Task: estimate the r²SCAN+rVV10 result for HF on β-Si3N4(0001) (6.0 F/nm², 6.0 NH/nm²) (molecularly adsorbed at 0.67 per nm²).
Answer: surface deformation energy 0.06 eV, energy cost of distorting the adsorbate from its free geometry to its adsorbed geometry 0.01 eV, ΔE_int of the deformed adsorbate and slab -0.46 eV, nonlocal vdW term of the adsorption energy -0.09 eV, change in zero-point energy upon adsorption 0.07 eV and highest adsorbate harmonic frequency 3759 cm-1

Q: What does r²SCAN+rVV10 give for one NO molecule in SiCO glass without hydrogen (carbon content 9 at.%, represented by Si42C10O64) (min.-energy site, 1 cell, d(center–nearest atom) = 3.04 Å in pristine glass, min. contact d(N···O) = 2.99 Å) (remark: not checked against measurements; the glass is a bond-switching model; the search can miss sites where the gas takes an electron or reacts)?
A: The E_sol (vs. free gas, < 0 if bound) is -0.38 eV and the ΔZPE of dissolution is 0.03 eV.

Q: What does ωB97X-D3(BJ) give for gaseous SiH2(NHMe2)⁻ (doublet, in loosely held pieces, anion of: (dimethylamine)dihydridosilicon) (remark: the ion is at best metastable)?
A: The q_Hirshfeld(Si) is -0.49 e and the Hirshfeld spin population on the Si atom is 0.90.

Task: estimate the r²SCAN+rVV10 result for Pca2₁ Hf0.5Zr0.5O2 ((011) layer biaxially strained by +1%, one Hf16Zr16O64 quasirandom cell, no configurational averaging) (remark: not checked against measurements).
Answer: lattice parameter a 5.303 Å, cell length b 5.042 Å and unit-cell dimension along the c axis 5.072 Å

Q: What does rev-vdW-DF2 give for the reaction CH3C(C)C(CH3)O* + O* → CH3C(C)C(CH2)O* + OH* on Ru(0001) (remark: the barrier may be too low, as DFT didn't follow the whole path)?
A: The C-H separation at the saddle point for the dissociating bond is 1.65 Å, the H–O distance in the transition state, forming bond is 1.09 Å, the TS imaginary mode frequency with a frozen slab (absolute value) is 284 cm-1, the transition-state net Bader charge of the adsorbate is -1.55 e and the ΔZPE‡ (forward) is -0.13 eV.

Q: What does r²SCAN+rVV10 give for the coincidence interface of Mo(110) with Al-terminated α-Al2O3(0001) (near-coincidence 11:4 cell, rotated through 7.1°, Al2O3 layer under 2.4% and -3.9% in-plane strain) (remark: the same calculation in r2SCAN missed its lab check; an idealized interface; the partner is strained, as a thick film wouldn't be)?
A: The work of adhesion (W_adh) is 1.90 J/m² and the W_sep, each face keeping its interfacial atoms is 2.59 J/m².

Q: What does r²SCAN-D4//PBE0-D3(BJ) give for the gas-phase reaction Zn(OiPr)2 + H2S → Zn(OiPr)(SH) + iPrOH (remark: not checked against measurements; the reactants first form a complex; the barrier from the reactants' complex may be much higher)?
A: The H_TS − ΣH(separated reactants) at 298 K, one step is -28.1 kJ mol⁻¹.

Task: estimate the a mean-field microkinetic model on r²SCAN+rVV10//rev-vdW-DF2 (worse than guessing on published processes) result for TiSi2 growth on the Si-terminated (111) surface of C54-phase TiSi2 by thermal ALD (TiF4 first, Si2H6 second) (doses: 10 Pa for 2 s then 100 Pa for 10 s, with 5 s purges) (remark: this model missed its lab check; some by-products' volatility is assumed; saturation is unsure, as dense layers rebuild the surface; self-limited growth; the amount may depend on the film's assumed reach; the outcome rests on a by-product's vapour pressure, which is very unsure).
Answer: net Si GPC at 400 °C 13 atoms/nm² and net Ti GPC at 400 °C 6.5 atoms/nm²

Task: estimate the a collision-limit estimate on PBE0-D3(BJ) result for the gas-phase reaction SF5 → SF4 + F (remark: not checked against measurements).
Answer: log₁₀ of the upper-bound high-pressure-limit rate coefficient in s⁻¹ at 200 °C -1.8, log₁₀ of the upper-bound high-pressure-limit rate coefficient in s⁻¹ at 300 °C 1.6 and log₁₀ of the upper-bound high-pressure-limit rate coefficient in s⁻¹ at 400 °C 3.9

Task: estimate the ωB97M-V//ωB97X-D3(BJ) result for an intermediate formed when MoOF4 undergoes gas-phase ligand exchange with AlI3 to yield MoOF3I and AlFI2 (on the singlet surface but off the reaction path, with the old bonds as well as the new) (remark: not checked against measurements).
Answer: enthalpy relative to the separated reactants at 298 K -85.0 kJ mol⁻¹

Task: estimate the CCSD(T)//PBE0-D3(BJ) result for the gas-phase reaction AlMe2Cl(NCMe) → AlMe2Cl + MeCN (NCMe: acetonitrile).
Answer: bond dissociation enthalpy (BDE) at 298 K 81.8 kJ mol⁻¹

Task: estimate the ωB97X-D3(BJ) result for gaseous ClO2 (name: chlorine dioxide).
Answer: q_Hirshfeld(Cl) 0.48 e, Hirshfeld charge on each O atom -0.24 e, Hirshfeld spin population on the Cl atom 0.38 and Hirshfeld ρ_s per O atom 0.31

Q: What does r²SCAN ΔSCF on HSE06 geometries give for a Hf atom (bonded to 5 O at 1.95 to 2.15 Å and 1 F at 2.17 Å; bonded to the added F; 1.5 Å into the amorphous HfO2 from the interface) at an O vacancy with added F (charge +1; 0.6 Å into the amorphous In3GaZn2O8 from the interface) in a stack of amorphous HfO2/amorphous In3GaZn2O8 heterostructure (remark: atoms' shifts narrowly missed their lab check; one small model of the interface; includes a wider rearrangement of the stack; the frozen core made Hf's shifts 21% too large in test molecules)?
A: The Hf 4f core-level shift relative to the same atom in the defect-free structure is 0.40 eV.

Task: estimate the DFT-r2SCAN result for the Σ37 (610)[001] symmetric tilt grain boundary in rock-salt MgO.
Answer: largest interstitial void radius, measured to the nearest nucleus 3.16 Å

Q: What does transition-state theory on r²SCAN+rVV10 give for the reaction Si-N + HF → Si-F + H-N of one molecule with one Si-N bond in amorphous SiOCN (hydrogen content 11 at.%, cell composition Si40O40N18C10H14) (a single 1.72 Å bond taken as typical, Si under attack has 2 Si–O and 2 Si–N bonds, leaving N bridges 3 Si with angles of 122° and 127° to the attacked bond) (remark: not checked against measurements; the glass is a bond-switching model; the attacked bond doesn't fully break; no tunnelling or back reaction)?
A: The log10(A/s⁻¹) at 25 °C (ZPE term included in A) is 13.6, the base-10 logarithm of the unimolecular rate constant in s⁻¹ for reaction of the pre-reactive complex at 400 °C is 2.7, the log10 per-bond rate (s⁻¹, equilibrated with 1 bar of gas, 400 °C) is -1.1, the log10(A/s⁻¹) at 400 °C (ZPE term included in A) is 12.9, the base-10 logarithm of the unimolecular rate constant in s⁻¹ for reaction of the pre-reactive complex at 900 °C is 6.8 and the log10 per-bond rate (s⁻¹, equilibrated with 1 bar of gas, 900 °C) is 1.8.

Task: estimate the LAK on r²SCAN geometries result for an In atom (bonded to 4 O and 1 H; to 5 O without the defect; 1.88 Å from the defect) at an O vacancy holding two H (charge 0; as two H on metals; the missing O was bonded to 2 In and 2 Zn; nearest metals In at 2.1 Å, Zn at 2.2 Å, Zn at 2.3 Å, In at 2.3 Å and Zn at 3.3 Å) in amorphous In-Zn mixed oxide with a molar In-to-Zn ratio of 2:1 (remark: such values missed their lab check, which had only other elements; a learned potential made the glass).
Answer: ¹¹⁵In quadrupolar coupling constant C_Q 259 MHz